DFT results

crystal, space group, measured, method, ΔE_f [eV/atom]
LiMn₃O₂(BO₃), Pm, -, r2SCAN+U, -2.18
Li₂VF₄, Imma, -, r2SCAN+U, -3.08
Y₄Co₅, Amm2, -, GGA-PBE, -0.18
BaSO4, I4/mmm, BaSO4 (Pnma): formation enthalpy -1473.2 kJ/mol (298 K), HSE, -2.12
Ir2Al3Si, Cm, -, r²SCAN, -0.76
NiAuSnBi, P2₁/m, -, r²SCAN, -0.10
Nb₂CAs MAX phase, -, -, r²SCAN, -0.75
thallium(I) nitrite, P3₁, "TlNO2 (cubic, Pm-3m): formation enthalpy -142 kJ/mol (298 K)", GGA-PBEsol, -0.45
Sb₂O₂(SO₄), P2₁2₁2, -, GGA-PBE, -1.29
Lu2Bi2O5Br2, P-4m2, -, r2SCANh, -2.29
gallium(II) selenide, C2/m, GaSe (phase not stated): formation enthalpy -38.5 kcal/mol (298 K), HSE06+D3, -0.63
BeW₂F₈, C2, -, r2SCAN+U, -2.68